According to r²SCAN on HSE06 geometries, C on O's site next to W on Hf's site in monoclinic HfO2 (P21/c) (charge -2, spin 1, on the O site with 4 Hf at a mean 2.20 Å, about C1 symmetry) has a net spin on all the C atoms of 0.09 electrons, a net spin on all the Hf atoms of 0.19 electrons, a net spin on all the O atoms of 0.38 electrons and a net spin on all the W atoms of 1.34 electrons.
According to PBEsol on HSE06 geometries, scandium at the silicon position paired with fluorine at the carbon position in 4H-SiC (4H polytype, charge +1, spin 1/2, on the hexagonal site of C and the quasi-cubic site of Si, about Cs symmetry) has a net spin on all the C atoms of 0.26 electrons, a net spin on all the F atoms of 0.10 electrons, a net spin on all the Sc atoms of 0.10 electrons and a net spin on all the Si atoms of 0.54 electrons.
According to PBEsol on HSE06 geometries, yttrium at the zirconium position paired with carbon at the oxygen position in ordered Hf0.5Zr0.5O2 (Pc) (polar orthorhombic phase, Hf and Zr in alternate (001) planes, charge +2, spin 1/2, on the O site with 2 Hf and 2 Zr at a mean 2.19 Å, about C1 symmetry) has a net spin on all the C atoms of 0.51 electrons, a net spin on all the Hf atoms of 0.10 electrons, a net spin on all the O atoms of 0.30 electrons, a net spin on all the Y atoms of 0.00 electrons and a net spin on all the Zr atoms of 0.10 electrons.
According to DD-PBE0 on HSE06 geometries, sulfur on a lattice site paired with sulfur on a lattice site in diamond (C) (charge +1, spin 1/2, about C2h symmetry) has a net spin on all the C atoms of 0.58 electrons and a net spin on all the S atoms of 0.41 electrons.